DFT results

In the lab, Y2WO6 (P21/m) shows a density of 6630 kg/m³.
Task: estimate the DFT (r2SCAN) result for orthorhombic Y₂WO₆ (P2₁2₁2₁).
Answer: theoretical density 6.50 g cm⁻³, energy relative to the most stable decomposition products 16 meV per atom and cohesive energy of the solid 7.00 eV per atom

Q: What does DFT (r2SCAN) give for monoclinic Bi₄In₄O₁₅(OH) (Pm) (without spin polarization)?
A: The theoretical density is 7.88 g cm⁻³, the cohesive energy of the solid is 3.96 eV per atom and the Fermi-level density of states is 0.07 per eV per atom.

Q: What does DFT (r2SCAN) give for the (20-1) monoclinic Sc₂CoGeSi surface (C2/m)?
A: The surface energy per unit area is 1.30 J/m².

Q: What does r2SCAN+rVV10 give for the (511) surface of rock-salt ScN (Fm-3m)?
A: The VBM depth below vacuum is 3.14 eV.

Q: What does the study of a defect in DD-RSH-CAM (with r2SCAN's lattice and size correction) give for a Si-for-vanadium substitution (Si_V) in orthorhombic Mg₃V₂O₈ (Cmce)?
A: The DD-RSH-CAM donor ionization energy is 5.15 eV, the defect acceptor ionization energy E_A − E_V from DD-RSH-CAM is 2.86 eV and the deepest defect level from the nearest band edge (DD-RSH-CAM) is 2.86 eV.

Q: What does DFT (r2SCAN) give for cubic Co₇Ni (Fm-3m)?
A: The modulus of elasticity in shear is 95 GPa and the Young's modulus (Y) is 247 GPa.

Q: What does r2SCAN+rVV10 give for Ca2Pd3Al (R-3m)?
A: The theoretical density is 6.34 g cm⁻³, the energy relative to the most stable decomposition products is -38 meV per atom, the cohesive energy of the solid is 4.39 eV per atom and the Fermi-level density of states is 0.41 per eV per atom.

Q: What does r2SCAN+rVV10 give for cubic BiCoS (P2₁3)?
A: The theoretical density is 9.54 g cm⁻³, the energy relative to the most stable decomposition products is 114 meV per atom and the cohesive energy of the solid is 3.73 eV per atom.